HSE06 on r²SCAN geometries gives an O atom (of a hydroxyl; neighbours Ga at 1.86 Å (which has 4 O), Zn at 1.92 Å (4 O); H at 0.982 Å; 0.98 Å from the defect) at interstitial H (charge +1; as a hydroxyl; nearest metals Ga at 2.4 Å, Zn at 2.4 Å, In at 3.1 Å, Ga at 3.3 Å and Ga at 3.3 Å) in InGaZnO4 in a low-density amorphous state at 5.24 g/cm³ (remark: such values missed their lab check; a learned potential made the glass) a ¹⁷O NMR quadrupolar coupling parameter C_Q of 6.84 MHz and an EFG asymmetry parameter η of 0.75. r2SCAN meta-GGA predicts that a nickel interstitial defect in LiNbO3-type lithium tantalate has a net atomic charge of Ni from Bader analysis, defect charge state +4 of 1.50 e, a net atomic charge of Ni from Bader analysis, defect charge state +3 of 1.37 e, a net atomic charge of Ni from Bader analysis, defect charge state +2 of 1.22 e and a net atomic charge of Ni from Bader analysis, defect charge state 0 of 0.32 e. CCSD(T)//ωB97X-D3(BJ) gives gaseous CoCl2(AsH3) (name: (arsine)dichlorocobalt) (remark: not checked against measurements) an ionization energy without geometry relaxation of 9.40 eV, a vertical electron affinity of 1.95 eV, an adiabatic electron affinity EA_ad of 2.11 eV and a VDE (anion) of 2.37 eV. r2SCAN meta-GGA predicts that Mg-substituted polar orthorhombic Hf0.5Zr0.5O2 with Mg on 6.25% of cation sites and 3.12% of the O sites vacant to compensate it (one Hf15Zr15Mg2O62 quasi-random supercell as a single-domain (001) film, equibiaxial strain of 0%, Voigt axes set with 1 on the long axis and 3 on the polarization vector counted from the fluorite structure) (remark: not checked against measurements) has a clamped-film piezoelectric coefficient d33,f along the film normal of -1.69 pm/V. HSE06 ΔSCF on r²SCAN geometries predicts that a zirconium self-interstitial in m-zirconium dioxide (charge +2, atom: O with 4 Zr at 2.12 to 2.23 Å, 2.1 Å from the defect) (remark: such values missed their lab check) has an oxygen 1s core-electron binding energy minus its value at the same site in the defect-free lattice of 0.79 eV and an O 1s core-level shift with respect to the site-averaged pristine bulk value of 0.54 eV. HISS predicts that oxygen vacancy with 2 incorporated hydrogen atoms near the interface of amorphous Al2O3 on amorphous InGaZn4O7 (at a depth of 5.2 Å in amorphous Al2O3 from interface 1) (remark: one site in one model; shallow levels aren't counted; the passivant doesn't stay bonded at the defect; includes a wider rearrangement of the stack) has a q(E_F = E_VBM), a-InGaZn4O7 of 4 e and a stable charge state with the Fermi level at the conduction band minimum of a-InGaZn4O7 of 2 e. HSE06 on r²SCAN geometries predicts that a Zn atom (bonded to 4 O; 3.27 Å from the defect) at an O vacancy holding one H (charge -1; as H on metal; the missing O was bonded to 1 In and 2 Ga; nearest metals Ga at 1.8 Å, In at 2.1 Å, Ga at 2.7 Å, In at 3.2 Å and Zn at 3.3 Å) in amorphous phase of In-Ga-Zn-O with 2:1:1 cation stoichiometry (remark: such values missed their lab check; a learned potential made the glass; it may ionize in a larger cell; metals trap two of the electrons, and in HSE06 such forms are almost never as stable as charge +1; includes a lasting rearrangement of the glass) has a zinc-67 quadrupolar coupling C_Q of 30.1 MHz. r²SCAN+rVV10//rev-vdW-DF2 predicts that CH3CH(CH2)OH* → CH3C(CH2)OH* + H* on Rh(111) (remark: the same calculation in rev-vdW-DF2 missed its lab check; the slab's lower magnetic state isn't used) has a barrier height from the adsorbed reactant to the transition state of 0.53 eV.